Calculated properties

When La$_{2}$Zn$_{17}$ [R$\bar{3}$m, #166] is calculated with r2SCAN meta-GGA, the crystallographic density D$_{x}$ is 7.46 g/cm^3, the formation energy ΔE$_{cp}$ relative to the most competing phases is -2 meV/atom, the cohesive energy is 2.03 eV atom⁻¹ and the density of states at the Fermi level is 0.21 per eV per atom.